Formula	Space group	Method	Lowest zone-centre optic mode frequency (negative when imaginary) [cm-1]
BeHgZnTe3	Imm2	HSE06	32.34